Computed values

formula & symmetry & case & method & remark & result \\
\hline
monoclinic RuCo$_{2}$NiSi$_{8}$ & #8 & [001] axis strained by +2%, remaining dimensions unchanged & GGA-PBEsol & - & mean distance to the nearest neighbour 2.330 Å; shortest distance from Ru to its first shell of neighbours 2.413 Å; longest distance from Ru to its first shell of neighbours 2.463 Å \\
LiCl & P63mc & +3% shear strain between [0001] and [11-20] & GGA-PBEsol & - & mean distance to the nearest neighbour 2.352 Å; shortest distance from Cl to its first shell of neighbours 2.352 Å; longest distance from Cl to its first shell of neighbours 2.361 Å \\
rhombohedral ordered AlAs$_{0.5}$Sb$_{0.5}$ & #160 & sheared by +4.5% between the [1$\bar{1}$00] and [0001] axes & GGA-PBE & - & mean distance to the nearest neighbour 2.538 Å; shortest distance from Sb to its first shell of neighbours 2.630 Å; longest distance from Sb to its first shell of neighbours 2.690 Å \\
HfPtZr$_{2}$Te$_{8}$ & - & 2D sheet & GGA-PBE & - & mean distance to the nearest neighbour 2.829 Å; height between the outermost atoms 3.585 Å; lattice constant a 7.881 Å; lattice constant b 13.65 Å; mean distance from the Pt site to its 6 nearest neighbours 2.784 Å \\
orthorhombic SrIrCd$_{4}$ & #51 & ε$_{biax}$ = +3% in the (001) plane, all other strains zero & GGA-PBEsol & - & mean distance to the nearest neighbour 2.814 Å; shortest distance from Cd to its first shell of neighbours 2.664 Å; longest distance from Cd to its first shell of neighbours 3.643 Å \\
Sr2HfTiO6 & P4/m & -1.5% uniaxial strain along [001], other dimensions held & GGA-PBEsol & - & mean distance to the nearest neighbour 2.092 Å; shortest distance from Sr to its first shell of neighbours 2.599 Å; longest distance from Sr to its first shell of neighbours 3.042 Å \\
CoNi2Cu & P-6m2 & on the lattice of RuNi2Cu & GGA-PBE & - & mean distance to the nearest neighbour 2.518 Å; mean distance from the Co site to its 12 nearest neighbours 2.547 Å \\
monoclinic Mo$_{2}$TiS$_{6}$ & #12 & keeping the Hf$_{2}$TiS$_{6}$ lattice & rev-vdW-DF2 & - & mean distance to the nearest neighbour 2.442 Å; mean distance from the Mo site to its 6 nearest neighbours 2.501 Å \\
YCI & - & 2D sheet, +2.4% in-plane biaxial strain & GGA-PBE & - & mean distance to the nearest neighbour 2.270 Å; height between the outermost atoms 6.818 Å; shortest distance from C to its first shell of neighbours 1.325 Å; longest distance from C to its first shell of neighbours 1.325 Å \\
orthorhombic SbB$_{2}$N$_{3}$ & #42 & keeping the AlB$_{2}$N$_{3}$ lattice & rev-vdW-DF2 & - & mean distance to the nearest neighbour 1.496 Å; mean distance from the Sb site to its 3 nearest neighbours 2.092 Å \\
hexagonal WSi$_{2}$ & #181 & keeping the TaSi$_{2}$ lattice & GGA-PBE & - & mean distance to the nearest neighbour 2.593 Å; mean distance from the W site to its 10 nearest neighbours 2.708 Å \\
HT-clinoenstatite MgSiO$_{3}$ & - & ε$_{biax}$ = +1% in the (010) plane, all other strains zero & GGA-PBE & - & mean distance to the nearest neighbour 1.720 Å; shortest distance from O to its first shell of neighbours 1.609 Å; longest distance from O to its first shell of neighbours 1.695 Å \\
tetragonal SbTe$_{4}$ & #124 & keeping the NbTe$_{4}$ lattice & GGA-PBE & - & mean distance to the nearest neighbour 2.915 Å; mean distance from the Sb site to its 8 nearest neighbours 3.231 Å \\
CuPt-ordered Ga$_{0.5}$Al$_{0.5}$As & - & [0001] axis strained by -2.25%, remaining dimensions unchanged & LDA & - & mean distance to the nearest neighbour 2.410 Å; shortest distance from Ga to its first shell of neighbours 2.413 Å; longest distance from Ga to its first shell of neighbours 2.430 Å \\
tetragonal Ba$_{3}$CdP$_{2}$O & #123 & keeping the Ba$_{3}$ZnP$_{2}$O lattice & GGA-PBE & - & mean distance to the nearest neighbour 2.523 Å; mean distance from the Cd site to its 2 nearest neighbours 2.343 Å \\
trigonal TiTaW$_{2}$ & #164 & [11$\bar{2}$0] axis strained by +2%, remaining dimensions unchanged & GGA-PBEsol & - & mean distance to the nearest neighbour 2.709 Å; shortest distance from Ta to its first shell of neighbours 2.703 Å; longest distance from Ta to its first shell of neighbours 3.208 Å \\
tetragonal PdAuPb$_{4}$ & #97 & ε$_{biax}$ = +2.4% in the (001) plane, all other strains zero & r²SCAN & - & mean distance to the nearest neighbour 3.054 Å; shortest distance from Pd to its first shell of neighbours 2.942 Å; longest distance from Pd to its first shell of neighbours 3.110 Å \\
trigonal Co$_{2}$Pd & #164 & ε$_{biax}$ = +1.5% in the (0001) plane, all other strains zero & LDA & - & mean distance to the nearest neighbour 2.452 Å; shortest distance from Pd to its first shell of neighbours 2.602 Å; longest distance from Pd to its first shell of neighbours 2.623 Å \\
Si5CGe4 & Imm2 & +1.5% biaxial strain in the (001) plane, other dimensions held & GGA-PBEsol & - & mean distance to the nearest neighbour 2.219 Å; shortest distance from Si to its first shell of neighbours 1.921 Å; longest distance from Si to its first shell of neighbours 2.401 Å \\
Ga2S3 & R-3c & - & GGA-PBEsol & doubtful & mean distance to the nearest neighbour 2.382 Å \\
cubic Rb$_{4}$SeS$_{4}$ & #215 & sheared by +1.5% between the [110] and [001] axes & GGA-PBE & - & mean distance to the nearest neighbour 2.834 Å; shortest distance from Se to its first shell of neighbours 2.427 Å; longest distance from Se to its first shell of neighbours 2.437 Å \\
GeSSe & - & sheet & LDA & - & mean distance to the nearest neighbour 2.424 Å; height between the outermost atoms 3.028 Å; lattice constant a 3.462 Å; lattice constant b 5.958 Å; mean distance from the Ge site to its 6 nearest neighbours 2.461 Å \\
cubic AgCu$_{2}$Bi & #216 & keeping the AgCu$_{2}$Sn lattice & GGA-PBEsol & - & mean distance to the nearest neighbour 2.721 Å; mean distance from the Bi site to its 8 nearest neighbours 2.721 Å \\
rhombohedral Sb$_{2}$Se$_{2}$Te & #160 & keeping the Ga$_{2}$Se$_{2}$Te lattice & PBE+D3(BJ) & - & mean distance to the nearest neighbour 2.804 Å; mean distance from the Sb site to its 6 nearest neighbours 2.826 Å \\